First-principles data

the gas-phase ion-pair formation e⁻ + TiCl3(SMe) → TiCl2(SMe)⁺ (rearranged) + Cl⁻ + e⁻ was studied in CCSD(T)//ωB97X-D3(BJ) (remark: not checked against measurements; some of this molecule's thresholds have a large triples correction), where its thermochemical threshold Eth(0 K) equals 8.65 eV.

Within CCSD(T)//ωB97X-D3(BJ), the gas-phase dissociative ionization e⁻ + CH2OH → HCHO + H⁺ + 2 e⁻ (parent molecule: hydroxymethyl radical) (remark: not checked against measurements) is found to have a thermochemical threshold Eth(0 K) of 14.82 eV.

Within ωB97M-V//ωB97X-D3(BJ), the gas-phase dissociative ionization e⁻ + BH2(NEtMe) → BH2⁺ + NEtMe + 2 e⁻ (remark: not checked against measurements) is found to have a thermochemical threshold Eth(0 K) of 13.81 eV.

Within ωB97M-V//ωB97X-D3(BJ), the gas-phase dissociative electron attachment e⁻ + In(EtCp)Me2 → In(EtCp)Me + CH3⁻ (remark: not checked against measurements) is found to have a thermochemical threshold Eth(0 K) of 2.52 eV.

electron-impact ion-pair formation from gas-phase PbOCl giving PbO⁺ and Cl⁻ was studied in PBE0-D3(BJ)//ωB97X-D3(BJ) (remark: not checked against measurements), where its thermochemical threshold Eth(0 K) equals 7.56 eV.

the gas-phase dissociative ionization e⁻ + Mo(NMe2)2 → Mo(NMe2) + NMe2⁺ + 2 e⁻ was studied in r2SCAN-D4//ωB97X-D3(BJ) (remark: not checked against measurements; a ground state's spin is unsure; the ion is taken intact, though it has a lower isomer), where its thermochemical threshold Eth(0 K) equals 11.63 eV.

Within r2SCAN-D4//ωB97X-D3(BJ), the gas-phase ion-pair formation e⁻ + BH2(OiPr) → BH(OiPr)⁺ + H⁻ + e⁻ (remark: not checked against measurements) is found to have a thermochemical threshold Eth(0 K) of 9.68 eV.

Within CCSD(T)//ωB97X-D3(BJ), the gas-phase dipolar dissociation e⁻ + Pt(CO)2 → Pt(CO)⁻ + CO⁺ + e⁻ (remark: not checked against measurements) is found to have a thermochemical threshold Eth(0 K) of 14.79 eV.

Within r2SCAN-D4//ωB97X-D3(BJ), the gas-phase ion-pair formation e⁻ + AsH(tBu) → AsH⁻ + tBu⁺ + e⁻ (remark: not checked against measurements) is found to have a thermochemical threshold Eth(0 K) of 7.75 eV.

the gas-phase dissociative ionization e⁻ + CH3CF=CH2 → CH3CFCH + H⁺ + 2 e⁻ (parent molecule: 2-fluoropropene) was studied in ωB97M-V//ωB97X-D3(BJ), where its thermochemical threshold Eth(0 K) equals 18.37 eV.

the gas-phase dissociative electron attachment e⁻ + SiH2Br2 → SiH2Br⁻ + Br was studied in B2GP-PLYP-D3(BJ)//ωB97X-D3(BJ) (remark: not checked against measurements), where its thermochemical threshold Eth(0 K) equals 1.99 eV.

Within PBE0-D3(BJ)//ωB97X-D3(BJ), the gas-phase dissociative ionization e⁻ + BCl(NEt2) → B(NEt2)⁺ + Cl + 2 e⁻ (remark: not checked against measurements) is found to have a thermochemical threshold Eth(0 K) of 11.66 eV.

the gas-phase dissociative ionization e⁻ + SiCp → Si + Cp⁺ + 2 e⁻ was studied in PBE0-D3(BJ)//ωB97X-D3(BJ) (remark: not checked against measurements), where its thermochemical threshold Eth(0 K) equals 11.40 eV.

Within CCSD(T)//ωB97X-D3(BJ), electron-impact ion-pair formation from gas-phase RuH2Cl2 giving RuHCl2⁺ and H⁻ (remark: not checked against measurements) is found to have a thermochemical threshold Eth(0 K) of 11.45 eV.

Within r2SCAN-D4//ωB97X-D3(BJ), the polar dissociation of an isolated HSCH2CH2SH molecule by electron impact to isomerized HSCHCH2SH⁺ and H⁻ (parent molecule: 1,2-ethanedithiol) (remark: not checked against measurements) is found to have a thermochemical threshold Eth(0 K) of 9.97 eV.

the reaction NbCl5(CO)(g) + e⁻ → NbCl4(CO)⁺(g) + Cl(g) + 2e⁻ was studied in B2GP-PLYP-D3(BJ)//ωB97X-D3(BJ) (remark: not checked against measurements), where its thermochemical threshold Eth(0 K) equals 10.58 eV.